Sb2VZr6 (space group P-62m) was studied in DFT-r2SCAN, where its formation energy per atom equals -0.49 eV atom⁻¹.
Within r2SCAN+U+rVV10, CrI5Rb2 (space group Cm) is found to have a Cr-projected spin moment magnitude from a calculation with spin-orbit coupling of 3.17 μB.
Within DFT-r2SCAN, F6KRhTl (space group P312) is found to have a Rh-site Vzz of -0.68 ×10²¹ V/m², a ηQ(Rh) of 0.00, a F-site Vzz of 14.2 ×10²¹ V/m² and a ηQ(F) of 0.46.
BaCaMgSe3 (space group Cmcm) was studied in r2SCAN+rVV10, where its a-axis electron effective mass equals 0.32 m_e, its conduction-band effective mass along b equals 0.55 m_e and its c-axis electron effective mass equals 0.73 m_e.
KPbMnCl5 (space group C2/c) was studied in r2SCAN+U+rVV10, where its average K Bader charge equals 0.88 e, its average Pb Bader charge equals 1.35 e, its average Mn Bader charge equals 1.42 e and its average Cl Bader charge equals -0.73 e.
Within DFT-r2SCAN, Cu5Pt6Ta (space group Cmmm) is found to have a resistivity–mean free path product along the worst axis of 14.6 ×10⁻¹⁶ Ω m².
CuGa2NiY (space group I-4m2) was studied in DFT-r2SCAN, where its average Bader volume per Y atom equals 15.8 Å3, its average Bader volume per Ni atom equals 15.9 Å3, its average Bader volume per Cu atom equals 15.5 Å3 and its average Bader volume per Ga atom equals 17.7 Å3.
Within r2SCAN+rVV10, InSe6Ta3 (space group P63/mcm) (remark: metallic, and in good metals electrons carry most of the heat) is found to have a B/G of 1.25, a longitudinal sound velocity of 2.99 km s⁻¹, a vt of 1.86 km s⁻¹, a Debye sound velocity vD of 2.05 km s⁻¹, a TD of 210 K and a minimum phonon thermal conductivity of 0.44 W/(m·K).